crystal	space group	system	theory	remark	largest spin moment on one atom [μB]	lab value
NbNi5O8	C2/m	-	PBE+U	-	1.810	-
manganese sulfide	P6_3/mmc	-2.4% uniaxial strain along [11-20]	HSE03	-	4.255	unstrained MnS (α, Fm-3m): ordered moment = 5 μB (for Mn, 4.2 K)
MgNiAsCl	P-6m2	-	PBEsol	doubtful	0.548	-
Ru8RhNi7As8	Fm-3m	-	PBE	-	0.340	-